We ran rev-vdW-DF2 on the band of the O-H stretch of hydrogen-bonded OH bonded to two Al and Hf (one mode per cell) at the reacting site after the step O-H* + O-Hf(OH)3* → (O)2Hf(OH)2* + H2O (earlier: HfCl4 binds at O-H and loses Cl as HCl, then H2O replaces the grafted group's Cl with OH, releasing HCl (three times)) on (0001)-oriented α-Al2O3 with a hydroxylated surface (15.3 bridging OH sites/nm²) (cell area 1.4 nm²) (remark: the product may have lower forms) and found that its average length of the bonds undergoing the stretching vibration is 0.993 Å. When the band of the Si-O stretch of OH bonded to Si (mixed with the motion of the slab's own bonds; the lower in wavenumber of 2 such; one mode per cell) at the reacting site after the step O-SiMe3* + HfCl4 → O-HfCl3* + SiMe3Cl (earlier: SiMe3(NMe2) binds at O-H and loses NMe2 as HNMe2) on α-cristobalite SiO2(101) with 4.9 single silanols per nm² (1.6 nm² cell) is calculated with rev-vdW-DF2 (remark: the product may have lower forms), the average length of the bonds undergoing the stretching vibration is 1.648 Å. When the band of the C-H stretch of CH3 bonded to C (the 3rd highest in wavenumber of 3 such; one mode per cell) at the reacting site after the step Cu(acac)2 → Cu(acac)* + acac* on bare Ru(0001) surface (cell area 1.0 nm²) is calculated with r2SCAN+rVV10 (remark: the product may have lower forms), the average length of the bonds undergoing the stretching vibration is 1.126 Å and the Cartesian spring constant between the bonded atoms along the internuclear axis is 21.7 eV/Å². We ran r2SCAN+rVV10 on the band of the Mo-O stretch of O bonded to Mo and Si (mixed with the Si-O stretch of O bonded to Mo and Si; one mode per cell) at the reacting site after the step O-H* + MoO2Cl2 → O-MoO2Cl* + HCl on Si0.5Ge0.5(100) with each dimer bearing OH at its Si end and H at its Ge end, on alternating sides from dimer to dimer along the row (cell area 1.2 nm²) (remark: one random arrangement of the alloy; the product may have lower forms) and found that its average length of the bonds undergoing the stretching vibration is 1.833 Å, its Cartesian spring constant between the bonded atoms along the internuclear axis is 24.8 eV/Å² and its contribution of the assigned motion to the band is 47 %. When the band of the Hf-O stretch of OH bonded to Hf and La (one mode per cell) at the reacting site after the step O-HfCl3* + H2O → O-HfCl2(OH)* + HCl (earlier: HfCl4 binds at O-H and loses Cl as HCl) on hydroxylated hexagonal La2O3(0001), with 10.0 OH per nm² (1.2 nm² cell) is calculated with r2SCAN+rVV10 (remark: one of several forms of this termination; the product may have lower forms), the average length of the bonds undergoing the stretching vibration is 2.055 Å and the Cartesian spring constant between the bonded atoms along the internuclear axis is 10.9 eV/Å². We ran DFT-PBEsol on the band of the symmetric N-H stretch of NH2 bonded to Hf (2 modes per cell) at the reacting site after the step N-Hf(NH2)(NEtMe)2* + NH3 → N-Hf(NH2)2(NEtMe)* + HNEtMe (earlier: Hf(NEtMe)4 binds at N-H and loses NEtMe as HNEtMe, then NH3 replaces the grafted group's NEtMe with NH2, releasing HNEtMe) on β-Si3N4(0001) with 6.0 NH2 and 6.0 NH per nm² (1.5 nm² cell) (remark: the product may have lower forms) and found that its average length of the bonds undergoing the stretching vibration is 1.022 Å. When the band of the C-H stretch of CH bonded to three Si (one mode per cell) at the reacting site before the step Cl* + H* → HCl(g) (at neighbouring atoms of two dimers in one row (Si-Cl and C-H)) on Si(001)-2×1 without spectator adsorbates (cell area 2.4 nm²) is calculated with r2SCAN+rVV10, the average length of the bonds undergoing the stretching vibration is 1.101 Å and the Cartesian spring constant between the bonded atoms along the internuclear axis is 29.5 eV/Å². We ran r2SCAN+rVV10 on the band of the Ga-O stretch of O bonded to Ga and Si (mixed with the antisymmetric Si-Cl stretch of Cl bonded to Si; Si-Cl stretch of Cl bonded to Si; one mode per cell) at the reacting site after the step O-H* + Si2Cl6 → O-Si(SiCl3)Cl2* + HCl (SiCl3 = trichlorosilyl) on amorphous InGaZnO4 surface with 6.9 OH groups per nm² (cell area 1.2 nm²) (remark: one small patch, and a learned potential made the glass; the product may have lower forms) and found that its average length of the bonds undergoing the stretching vibration is 1.814 Å, its Cartesian spring constant between the bonded atoms along the internuclear axis is 15.3 eV/Å² and its contribution of the assigned motion to the band is 32 %.